Calculations on GeO in Pmn21, #31 (T = 300 K) with r2SCAN+rVV10 yield a 50% quantile of the κ_L-weighted phonon frequency distribution for a 100 nm grain size of 83 cm^-1 and a 90% quantile of the κ_L-weighted phonon frequency distribution for a 100 nm grain size of 214 cm^-1. Calculations on PdSnF6 in R-3 with r²SCAN yield a root-mean-square displacement of palladium along the c axis at 298 K of 0.089 angstrom, an rms thermal displacement of Pd atoms normal to the c axis at 298 K of 0.095 angstrom, a root-mean-square displacement of tin along the c axis at 298 K of 0.084 angstrom, an rms thermal displacement of Sn atoms normal to the c axis at 298 K of 0.091 angstrom, a root-mean-square displacement of fluorine along the c axis at 298 K of 0.132 angstrom and an rms thermal displacement of F atoms normal to the c axis at 298 K of 0.124 angstrom. Calculations on n-type conduction in potassium aluminum molybdenum oxide (KAlMo2O8) in P-3m1, #164 with HSE06 + SOC (remark: The electrons are so heavy that they may hop rather than move in bands, which the calculation assumes) yield a maximum PF/τ at 300 K of 21 ×10¹⁰ W/(m K² s), a maximum PF/τ at 600 K of 23 ×10¹⁰ W/(m K² s) and a maximum PF/τ at 900 K of 21 ×10¹⁰ W/(m K² s). Calculations on thorium titanium oxide (ThTi2O6) in C2/c, #15 with r²SCAN yield a vibrational Helmholtz free energy at 50 K of 68 meV per atom, a vibrational Helmholtz free energy at 100 K of 66 meV per atom, a vibrational Helmholtz free energy at 200 K of 58 meV per atom, a vibrational Helmholtz free energy at 298 K of 42 meV per atom, a vibrational Helmholtz free energy at 600 K of -42 meV per atom and a vibrational Helmholtz free energy at 1000 K of -209 meV per atom. Calculations on Ba5(BO3)3(CN) in C2221, #20 with r²SCAN yield an rms displacement u_rms of Ba along [100] at T = 298 K of 0.096 angstrom, an RMS atomic displacement (Ba, b axis, 298 K) of 0.105 angstrom, a root-mean-square displacement of barium along the c axis at 298 K of 0.102 angstrom, an rms displacement u_rms of B along [100] at T = 298 K of 0.090 angstrom, an RMS atomic displacement (B, b axis, 298 K) of 0.099 angstrom and a root-mean-square displacement of boron along the c axis at 298 K of 0.097 angstrom. With r2SCAN+rVV10, we obtain for BaCdSbF in P4/nmm, #129 an average frequency weighted by the Ba partial VDOS of 91 cm^-1, an average frequency weighted by the Cd partial VDOS of 90 cm^-1, an average frequency weighted by the Sb partial VDOS of 106 cm^-1 and an average frequency weighted by the F partial VDOS of 210 cm^-1. With r2SCAN + SOC, we obtain for n-type conduction in Ge(TeO3)2 in P21/c, #14 a thermopower at 900 K for a doping level of 1e+18 cm⁻³ of -783 μV K⁻¹, a thermopower at 900 K for a doping level of 1e+19 cm⁻³ of -585 μV K⁻¹, a thermopower at 900 K for a doping level of 1e+20 cm⁻³ of -386 μV K⁻¹ and a thermopower at 900 K for a doping level of 1e+21 cm⁻³ of -188 μV K⁻¹. With r2SCAN+U and HSE06, we obtain for silver nickel scandium fluoride (AgNiScF6) in P-31c, #163 a frequency of the most intense IR-active phonon of 369 cm^-1, an intensity of the strongest IR band of 633 km/mol, an IR intensity summed over all modes of 2502 km/mol and a highest polar LO phonon frequency of 567 cm^-1.